Calculated properties

crystal, symmetry, method, remark, energy of formation [eV per atom], measured
Ca4Au4AlCd, No. 47, PET-OMat-S (machine-learned potential), -, -0.69, -
HfSe, No. 194, HSE06, doubtful: it includes the strain energy of another functional's geometry, -1.24, -
Pb4BiSbBr2, No. 2, r²SCAN, -, -0.40, -
Zr5NiZn4, P4/mmm, r²SCAN, -, -0.31, -
OsIn3, No. 136, N12, doubtful: it includes the strain energy of another functional's geometry, 0.03, -
Ti3N2, No. 167, r²SCAN, -, -1.65, -
PtMo2Se4Te2, No. 156, r²SCAN+rVV10, -, -0.29, -
Nb3Ru4In, No. 166, HSE06, -, -0.41, -
CuInSbTe4, Imma, HSE06, -, -0.17, -
Mo3GaC2, No. 194, GAM, -, 0.22, -
Pt3AgCu4, No. 10, WC, doubtful: it includes the strain energy of another functional's geometry, -0.07, -
MgCuAlTe3, Cm, WC, doubtful: it includes the strain energy of another functional's geometry, -0.40, -
HP-clinoenstatite MgSiO3, -, GGA-PBEsol, -, -2.91, "MgSiO3 (enstatite (orthorhombic), Pbca): formation enthalpy -1546.8 kJ/mol (298.15 K)"
C16H15, No. 2, rVV10, -, -0.13, -
KCoAu3C6N6, No. 149, LDA, doubtful: it includes the strain energy of another functional's geometry, 0.25, -
Cs2LaRuO6, Fm-3m, GGA-PBEsol, -, -1.81, -